Simulation summary

At the MGGAC level, CaGa2Al2 [P4/nmm] shows a density of states within about 0.2 eV of the Fermi level of 0.183 states/eV per atom. At the HSEsol level, the (010) surface of Ta4W3 [Cm] (8.0 Å film) shows a calculated band gap of 0.00 eV. At the PET-OMat-S (machine-learned potential) level, a neutral v(Sc) center (site 2 of 5) in Sc5Te2 [Cmcm] (in the scandium-rich limit, using a cell of 28 atoms) shows a formation energy of 0.58 eV. At the N12 level, a neutral P-on-Cu antisite in YCu4P2 [P42/mnm] (28-atom cell, from the pure elements) (remark: doubtful: it includes the strain energy of another functional's geometry) shows a formation energy of 1.48 eV. According to HSE, a S(Br) center (site 2 of 2) in Fr5AuBr4 [Fmmm] (substitution level 1/12) (remark: doubtful: the run may have ended in a false, metastable or unconverged electronic or spin state) has a calculated widest gap near the Fermi level of 1.685 eV and a calculated gap between filled and empty levels of 0.799 eV. At the HSE level, a (101)-oriented Zr4NiCu surface [P4/mcc] (4.0 Å thick film) shows a calculated band gap of 0.00 eV. At the WC level, a (110)-oriented AgTeSe4 surface [P2/c] (7.9 Å thick film) shows a density of states within about 0.2 eV of the Fermi level of 0.457 states/eV per atom. At the HSE level, Hg2ZnSeTe2 [P3m1] shows a calculated gap between filled and empty levels of 0.125 eV. According to r²SCAN, a (10-10)-oriented Ru5Co surface [R32] (5.3 Å thick film) (remark: doubtful) has a surface energy of 3.21 J/m². According to r²SCAN+SOC, a Zr(Ta) center in D022 tantalum trialuminide (substitution level 1/9) has a density of states within about 0.4 eV of the Fermi level of 0.186 states/eV per atom. At the SevenNet-0 (machine-learned potential) level, a C(Si) center (site 7 of 7) in Sn3Ge2Si7 [P3m1] (substitution level 1/21) shows a substitution energy of 1.65 eV. According to GGA-PBEsol, a (110)-oriented PtGaAl4 surface [I4_1/amd] (4.2 Å thick film) has a work function of 4.50 eV. According to LDA, a sheet of HfNbS2Te2 [P2/m] (1 layer) has a work function of 4.94 eV. At the GGA-PBEsol level, a (11-20)-oriented AgZn2Ga surface [R3m] (4.4 Å thick film) shows a surface energy of 0.92 J/m². At the SevenNet-0 (machine-learned potential) level, a (110)-oriented Sc5RuAl4 surface [P4/mmm] (7.0 Å thick film) shows a surface energy of 1.24 J/m². At the Stillinger-Weber (force field) level, ZnHg3S2Se2 [C2] shows a transverse speed of sound in a polycrystal of 1.804 km/s and an elastic Debye temperature of 205.5 K.